Simulation summary

1. unfunctionalized GaN(10-10), ordered monolayer of the alcohol C18H38O (R-OH → RO* + H*, R = octadecyl, H* on a surface anion), packing density 3.04 molecules/nm², 1 per supercell: optB88-vdW on rev-vdW-DF2 geometries (remark: this kind of calculation missed its lab check; such changes were mostly too negative) coating-induced vacuum level shift without band bending -0.17 eV
2. T-phase (P42/nmc) Hf0.5Zr0.5O2 (001) film with 4 layers of metal ions and vacuum on both sides, indices based on a 3.6 × 3.6 × 5.2 Å unit cell, alternating Hf/Zr layers, 2 substitution(s) of 2 F for one O per 26 Å² on each side: r2SCAN on r2SCAN+rVV10 geometries (remark: not checked against measurements; the film left that phase as it relaxed, and what it became depends on the search; the bare film is only metastable) reaction energy relative to the bare film per O replaced by 2 F, consuming HF and releasing H2O (negative if favorable) -2.355 eV
3. CuAu-I ordered InGaAs2 (P-4m2), In on As's site, In and Ga in alternate (001) planes (the real alloy is mostly random), charge +2, atom: As with 2 Ga at 2.50 to 2.51 Å and 2 In at 2.62 to 2.69 Å, 4.1 Å from the defect: r2SCAN ΔSCF (remark: such values missed their lab check; the ground state's spin is unsure; one k-point can split like atoms by about 0.3 eV) As 3d core-level shift (CLS) referenced to the ideal bulk crystal 0.51 eV, As 3d BE shift due to initial-state effects, relative to the perfect lattice 0.66 eV, final-state contribution to the As 3d core-level shift relative to the perfect crystal -0.15 eV
4. α-cristobalite SiO2(101) slab with single (Q3) silanols at a coverage of 4.9 nm⁻², Co atom (in CoHO2; bonded to O, and to 2 O of the surface) of the adsorbed product of the step O-Co(C5H5)* + H2O2 → O-Co(OOH)* + CpH (earlier: CoCp2 binds at O-H and loses Cp as CpH), θ = 0.61 nm⁻²: r2SCAN+rVV10 (remark: the product may have lower forms) Co–O bond length 1.81 Å, closest Co–O contact distance to the surface 1.82 Å, Co-O bond length to surface (max) 2.13 Å, height along the surface normal, measured from the adsorbate-free slab's topmost heavy atom 0.4 Å
5. amorphous InGaO_x (In/Ga = 1/5), O atom (bonded to 2 In and 1 Ga; 3.23 Å from the defect) at interstitial H (charge +1; as a hydroxyl; nearest metals Ga at 2.3 Å, Ga at 2.6 Å, Ga at 2.8 Å, Ga at 2.8 Å and Ga at 2.8 Å): DFT (r2SCAN) (remark: not checked against measurements; a learned potential made the glass; without the cell's charged background, about 0.2 eV higher per unit of positive charge; with the core hole its sign may differ) O 1s BE shift (initial state only) vs. mean O BE of the defect-free film 0.21 eV, defect-induced initial-state shift in the O 1s binding energy of the same atom 0.24 eV
6. pristine hexagonal La2O3(0001), O atom (in OH; bonded to H, and to 3 La of the surface; donating an H bond to O) of reacted H2O2 (split into 2 × OH (on La)), θ = 0.83 nm⁻²: r2SCAN ΔSCF on r2SCAN+rVV10 geometries (remark: not checked against measurements; other products may be lower) ΔBE_i(O 1s) vs. gas-phase H2O2, O bonded to H and O -2.77 eV
7. N dangling bond backed by three Ga, with the N replaced by Se, near the SiO2/polar GaN interfaces, 1.0 Å from the SiO2/N-face GaN(000-1) interface (interface 2), on the GaN side: hybrid DFT (HSE06) (remark: one site in one model) net spin magnetic moment in charge state +1 1 μB, length of the shortest bond formed by the Se atom, with Ga, charge state +1 2.421 Å, IAO charge on the selenium atom (q = +1) 0.19 e, highest Hirshfeld atomic spin density, on Se, q = +1 0.37 μB
8. the aqueous cleavage of the Si-H bond of SiH(CH3)2-H (a cluster model of hydrogen-rich SiC or SiCO) by water, 3 further explicit waters, in pure water, direct path with no adduct: LC-ωPBE-D3(BJ)/SMD//B3LYP-D4 (remark: this method missed its lab check; the change with temperature is unreliable) log10 of the Eyring rate constant per bond (s⁻¹) in pure water at 80 °C -10.3, log10 of the Eyring rate constant per bond (s⁻¹) in pure water at 160 °C -7.5
9. adsorbate-free Ta (110) facet, C atom (bonded to H and 2 C, and to 2 Ta of the surface; C-C 1.50 Å, C-surface Ta 2.37 to 2.45 Å) of intact adsorbed pyridine, θ = 0.81 nm⁻²: PBEsol ΔSCF on r2SCAN+rVV10 geometries (remark: its lab check passed, but had no case like this) binding energy of the C 1s photoemission line (zero at the Fermi level, calibrated using one measured line) 284.34 eV
10. amorphous GaZnO_x (Ga/Zn = 5/1), Ga atom (bonded to 4 O at 1.80 to 1.88 Å), defect-free, melt-quenched sample 8: r2SCAN with semicore states (remark: such values missed their lab check; a learned potential made the glass) ⁷¹Ga quadrupole coupling constant (C_Q) 23.0 MHz
11. CH3OH* → CH2OH* + H* on Rh(111) precovered with 1.3 hfac nm⁻², 1.57 nm² cell, hfac: hexafluoroacetylacetonate: r2SCAN+rVV10//rev-vdW-DF2 (remark: the same calculation in rev-vdW-DF2 missed its lab check on clean surfaces' barriers; any barrier to entering the layer is left out; the slab's lower magnetic state isn't used) energy of the activated complex relative to the reactant in the gas phase -0.58 eV
12. amorphous InZnO_x (In/Zn = 2/1), Zn atom (bonded to 4 O at 1.91 to 2.03 Å), defect-free, melt-quenched sample 8: LAK on r2SCAN geometries (remark: such values missed their lab check; a learned potential made the glass) ⁶⁷Zn quadrupole coupling constant (C_Q) 21.8 MHz
13. gallium monoarsenide, Se–vacancy defect pair (Se_As–V_Ga), charge -1, spin 1/2, about Cs symmetry, nucleus: As with 4 Ga at 2.45 to 2.47 Å, 4.15 Å from the atom with the most spin, mean of 2 alike: r2SCAN on HSE06 geometries (remark: probably depends on the cell's size) spin-up minus spin-down electron count in the atom's Voronoi cell 0.026 electrons
14. bare (010) surface of NiSi (space group Pnma, b < a and b < c), Si atom (bonded to 2 H, and to 2 Ni and Si of the surface) of intact adsorbed SiH2, θ = 0.89 nm⁻²: RPBE ΔSCF on r2SCAN+rVV10 geometries (remark: not checked against measurements; the thin slab distorts; the surface is metastable, as it has a lower form; at best metastable, as a reacted form is lower; a bond of the surface opens) EB(Si 2p3/2) + Φ(adsorbate-free surface) − EB(Si 2p3/2 of Si bonded to 2 H in gas-phase SiH2) -4.40 eV
15. lone C atom on a single substrate-free layer of pristine 2D h-BN, where it comes down on the surface: rev-vdW-DF2 on r2SCAN+rVV10 geometries total magnetic moment 2 μB
16. interstitial H in amorphous In-Sn-Zn-O with an In:Sn:Zn atomic ratio of 3:1:2, mean value over samples: DFT (r2SCAN) (remark: a learned potential made the glass; not checked against measurements; the RPA puts such levels lower in energy) E_CBM − ε(+1/-1) for the lowest-energy site at each q (hydride only at q = -1) -1.34 eV